We ran DFT (LDA) on K (Im-3m, cubic) and found that its mean density of states in a window of roughly ±0.2 eV centred on EF is 0.731 states/eV per atom and its mean magnitude of the group velocity on the Fermi surface is 8.299 10⁵ m/s.
When AgScGe (P-62m, hexagonal) is calculated with DFT (r2SCAN), the mean density of states in a window of roughly ±0.2 eV centred on EF is 0.160 states/eV per atom.
When the Al2CoIr (1 1 0) surface (Fm-3m, cubic) (16.5 Å thick film) is calculated with DFT (LDA), the mean density of states in a window of roughly ±0.2 eV centred on EF is 0.366 states/eV per atom.
We ran DFT-PBE on the CoFe2 (0 1 0) surface (Fmmm, orthorhombic) (10.1 Å thick film) and found that its mean density of states in a window of roughly ±0.2 eV centred on EF is 0.785 states/eV per atom, its spin polarisation of the electronic states near the Fermi level is -58.32 % and its maximum spin magnetic moment on a single atom is 2.757 μ_B.
When ZnMn (Pm-3m, cubic) is calculated with DFT-PBEsol, the mean density of states in a window of roughly ±0.2 eV centred on EF is 0.514 states/eV per atom, the mean magnitude of the group velocity on the Fermi surface is 2.812 10⁵ m/s, the spin polarisation of the electronic states near the Fermi level is -50.84 % and the maximum spin magnetic moment on a single atom is 2.787 μ_B. Measurements on Mn0.50Zn0.50 (alloy, β1, CsCl type, Pm-3m) find an ordered moment of 3.4 μB (for Mn, canted, total Mn moment, neutron diffraction).
We ran r2SCAN+SOC on the NbTaC2 (11-20) surface (R-3m, rhombohedral) (6.3 Å thick film) (remark: doubtful) and found that its mean density of states in a window of roughly ±0.2 eV centred on EF is 0.419 states/eV per atom.
We ran DFT (LDA) on the RuAl2 (3 1 1) surface (Fm-3m, cubic) (12.2 Å thick film) and found that its mean density of states in a window of roughly ±0.2 eV centred on EF is 0.490 states/eV per atom.
We ran DFT-PBEsol on a sheet of NbS2 (P63mc) (3 layers) and found that its mean density of states in a window of roughly ±0.2 eV centred on EF is 0.575 states/eV per atom.
We ran DFT-PBE on a (110) surface slab of In2TeSe (approx. thickness: 9 Å, orientation: {100} (parent cubic basis), substitution: Mn for outermost In) and found that its mean density of states in a window of roughly ±0.2 eV centred on EF is 0.433 states/eV per atom, its spin polarisation of the electronic states near the Fermi level is -28.56 % and its maximum spin magnetic moment on a single atom is 4.414 μ_B.
When an isolated sheet of TiOBr (Pmmn, orthorhombic) (number of layers: 1) is calculated with r2SCAN+rVV10, the mean density of states in a window of roughly ±0.2 eV centred on EF is 0.521 states/eV per atom.
When the (11-20) surface of GeSiCSn (P3m1) (5.6 Å film) is calculated with DFT-PBEsol, the mean density of states in a window of roughly ±0.2 eV centred on EF is 0.330 states/eV per atom.
When the hexagonal Laves phase Al2Hf (10-10) surface (9.0 Å thick film) is calculated with DFT (LDA), the mean density of states in a window of roughly ±0.2 eV centred on EF is 0.499 states/eV per atom.
When the WVCN (11-20) surface (R3m, rhombohedral) (4.5 Å thick film) is calculated with DFT-PBEsol, the mean density of states in a window of roughly ±0.2 eV centred on EF is 0.558 states/eV per atom.
When the MoW2 (0 1 0) surface (Fmmm, orthorhombic) (11.1 Å thick film) is calculated with DFT-PBEsol, the mean density of states in a window of roughly ±0.2 eV centred on EF is 0.684 states/eV per atom.
When Al4Sr (I4/mmm, tetragonal) is calculated with PBE+D3, the mean density of states in a window of roughly ±0.2 eV centred on EF is 0.253 states/eV per atom.
When the MoWTa (11-20) surface (P3m1, trigonal) (9.1 Å thick film) is calculated with DFT-PBE, the mean density of states in a window of roughly ±0.2 eV centred on EF is 0.736 states/eV per atom.